Computed values

1. monoclinic AlAu (P2_1/m), uniaxially strained by +0.5% along [001]: HISS electronic DOS in a window of about ±0.2 eV centered on the Fermi energy 0.182 states/eV per atom
2. MnFePtCo (Imm2): DFT-PBEsol compression modulus 188 GPa
3. rhombohedral F6HgIr (R-3): DFT (LDA) (remark: doubtful: the smearing may have much effect on the result) total magnetic moment per atom 0.10 μB/atom
4. Ir5Ni (Cmmm), on the lattice of Ir5Pt: DFT (r2SCAN) computed VBM–CBM gap 0.00 eV
5. tetragonal Ru4Ti3 (I4/mmm): DFT-PBEsol volume 14.2 Å^3/atom
6. Cs6AgAuS2 (P-6m2): DFT-PBEsol volume 50.1 Å^3/atom
7. trigonal Al2Mn3PdZr2 (P3m1), biaxially strained by +1.6% in the (10-10) plane, cell otherwise fixed: DFT (r2SCAN) computed VBM–CBM gap 0.00 eV
8. cubic AlMgNbRu (F-43m): N12 computed VBM–CBM gap 0.41 eV